First-principles data

HSE06 gives CdF6Pb (R-3) a computed minimum direct band gap of 4.30 eV.
HSE06 gives ClIn3S (R3c) a computed minimum direct band gap of 1.29 eV.